Simulation summary

ZrO<sub>2</sub> (polar orthorhombic, No. 29) doped with Sc on 3.12% of cation sites and H on 1.56% of anion sites, stress-free boundary conditions, one quasirandom Zr<sub>31</sub>ScO<sub>63</sub>H simulation cell, whole-cell polarization switching that swaps polar and spacer layers / r2SCAN+rVV10 (remark: not checked against measurements) / energy of the reversed state relative to the start, with the dopants left in place 9.7 meV per formula unit / spontaneous polarization (half the charge switched along c) 52.8 μC/cm²
hydroxylated MgO(111), with 13.1 bridging OH per nm², band of the bend of OH bonded to three Mg (the 2nd highest in wavenumber of 4 such; one mode per cell) at the reacting site after the step O-H* + Hf(NMe2)4 → O-Hf(NMe2)3* + HNMe2, 0.9 nm² cell / r2SCAN+rVV10 (remark: not checked against measurements; the product may have lower forms) / infrared intensity (per cell, field normal to the surface) 0.3 km/mol
Al adatom on bare WC(0001), W-terminated / RPBE (remark: the same calculation in r2SCAN+rVV10 missed its lab check on metal adatoms) / adsorption energy from the free atom (negative if bound) -2.798 eV
a-In-Zn-O (cation ratio In:Zn = 2:1), O atom (bonded to 2 In and 2 Zn at 2.02 to 2.22 Å), no defects, quench #7 / LAK on r2SCAN geometries (remark: such values missed their lab check; a learned potential made the glass) / quadrupole coupling C_Q of ¹⁷O 2.23 MHz
sinoite (Si<sub>2</sub>N<sub>2</sub>O), N-O pair (NO–ON), charge +1, spin 1/2, about C1 symmetry, nucleus: N with 3 Si at 1.70 to 1.74 Å, 2.68 Å from the atom with the most spin / PBEsol on HSE06 geometries / isotropic ¹⁴N hyperfine coupling a 6.98 MHz / axial ¹⁴N hyperfine coupling b (A∥ = a + 2b) 4.10 MHz / quadrupole coupling eQVzz/h of ¹⁴N -1.71 MHz / net spin on the atom (in its Voronoi cell) 0.077 electrons
4H-SiC, S-S pair (SC–SC), 4H polytype, charge +1, spin 1/2, on the hexagonal site of C and the quasi-cubic site of C, about Cs symmetry, nucleus: S with 4 Si at 2.17 to 2.55 Å, part of the defect, 3.36 Å from the atom with the most spin / DD-PBE0 on HSE06 geometries / quadrupole coupling eQVzz/h of ³³S 10.7 MHz / net spin on the atom (in its Voronoi cell) 0.002 electrons
amorphous 1:4:1 indium-gallium-zinc oxide, O atom (neighbours Ga at 1.79 Å (which has 4 O), Ga at 1.88 Å (5 O), Ga at 2.21 Å (5 O); 3.57 Å from the defect) at an O vacancy (charge +2; the missing O was bonded to 1 In, 2 Ga and 1 Zn; nearest metals In at 2.4 Å, Ga at 2.5 Å, Zn at 2.7 Å, Ga at 2.8 Å and Zn at 3.2 Å) / LAK with a full core hole on r2SCAN geometries (remark: such values missed their lab check; a learned potential made the glass; includes a lasting rearrangement of the glass) / shift of the onset of the O K-edge absorption (relative to the same atom without the defect) -0.36 eV / shift of the centroid of the O K-edge absorption (relative to the same atom without the defect) -0.12 eV
the aqueous cleavage of the Si-N bond of SiF3-NHSiH3 (a cluster model of silicon nitride) by HF, 6 further explicit waters, etchant at 1 mol/L, associative path / ωB97M-V/SMD//B3LYP-D4 (remark: this method missed its lab check) / Gibbs energy of the reactant complex relative to the separated reactants (25 °C) 34.3 kJ/mol / Gibbs energy of the first transition state relative to the separated reactants (Si-F forms and H transfer, 25 °C) 36.3 kJ/mol / Gibbs energy of the first intermediate relative to the separated reactants (adduct, 25 °C) -13.0 kJ/mol / Gibbs energy of the second transition state relative to the separated reactants (H transfer, 25 °C) -1.4 kJ/mol / Gibbs energy of the second intermediate relative to the separated reactants (adduct, 25 °C) -22.6 kJ/mol / Gibbs energy of the third transition state relative to the separated reactants (Si-O forms, 25 °C) -3.7 kJ/mol
ZnF2(110), ligand transfer F* + SiHCl(CH3)2 → Cl* + SiHF(CH3)2, which hands Cl to a top Zn atom (originally bonded to 5 F), 1.65 nm² cell / HSE06-D3(BJ)//r2SCAN+rVV10 (remark: not checked against measurements) / energy of the most strongly bound state found (relative to the separated reactants) -1.74 eV / reaction energy (from the most strongly bound state found to the separated products) 1.06 eV
Cl loss from SiH<sub>3</sub>Cl* to give SiH<sub>3</sub>* and Cl* on the Si-terminated (112) facet of tetragonal-phase WSi<sub>2</sub> already carrying 6.4 Br adatoms per nm², surface cell area 1.24 nm² / harmonic transition-state theory on RPBE//rev-vdW-DF2 (remark: the layer has a lower arrangement that the search missed; the surface itself rearranges; the layer rearranges into a higher form than its reference, and a lower one may exist) / log10 of the reaction probability per collision from the gas (300 °C, if the layer doesn't block it) -29.8
the aqueous cleavage of the Si-H bond of Si-H on the dimer of a nine-atom cage cut from Si(100) and capped with H (a cluster model of silicon) by HF with H3O⁺, 3 further explicit waters, etchant at 1 mol/L, its parts already together, direct path with no adduct / PBE0-D3(BJ)/SMD//B3LYP-D4 (remark: this method missed its lab check; a structure keeps a stray imaginary mode) / Gibbs energy of the product complex relative to the separated reactants (25 °C) -18.3 kJ/mol
cubic CdS (F-43m, no. 216), K interstitial (K<sub>i</sub>) / DD-RSH-CAM + a hydrogenic model with r2SCAN's band mass (remark: a lower state may be missing; this method missed its lab check) / transition level above valence band (+1/0) 2.65 eV / transition level below conduction band (+1/0) 0.03 eV
B on Si's site with added H near the interface of Si4O5N2 on Si(001), 3.5 Å into the Si from interface 1 / r2SCAN (remark: one site in one model; not checked against measurements) / binding energy (positive if bound) relative to a free H atom (charge -1 before and after) 1.40 eV / binding energy (positive if bound) relative to a free H atom (Fermi level at the VBM of Si) 2.47 eV / binding energy (positive if bound) relative to a free H atom (Fermi level at mid-gap of Si) 2.10 eV / binding energy (positive if bound) relative to a free H atom (Fermi level at the CBM of Si) 1.72 eV
a-Ga-Zn-O (cation ratio Ga:Zn = 1:2), Zn atom (bonded to 4 O; 3.88 Å from the defect) at an O vacancy (charge +2; the missing O was bonded to 1 Ga and 2 Zn; nearest metals Zn at 1.7 Å, Ga at 2.6 Å, Zn at 3.1 Å, Zn at 3.2 Å and Ga at 3.3 Å) / r2SCAN (remark: not checked against measurements; a learned potential made the glass; without the cell's charged background, about 0.2 eV higher per unit of positive charge; with the core hole its sign may differ) / initial-state Zn 1s binding-energy shift (relative to its element's mean in the defect-free film) 0.10 eV / initial-state Zn 1s binding-energy shift (relative to the same atom without the defect) -0.18 eV
a-In-Ga-O (cation ratio In:Ga = 1:2), O atom (bonded to 1 In and 2 Ga at 1.85 to 2.06 Å), no defects, quench #5 / LAK on r2SCAN geometries (remark: such values missed their lab check; a learned potential made the glass) / quadrupole coupling C_Q of ¹⁷O 6.38 MHz
reaction MoHCp(CO)3* → MoHCp(CO)2* + CO* on Mo(110) precovered with 9.1 CO per nm², surface cell area 1.75 nm² / harmonic transition-state theory on optB88-vdW//rev-vdW-DF2 (remark: the same calculation in rev-vdW-DF2 missed its lab check on clean surfaces' barriers; the saddle has no imaginary mode on a rigid slab; may be too fast, as any rise to the separated fragments isn't counted) / log10 of the forward rate constant in s⁻¹ (200 °C) 11.5 / log10 of the forward rate constant in s⁻¹ (300 °C) 11.7 / log10 of the forward rate constant in s⁻¹ (400 °C) 11.9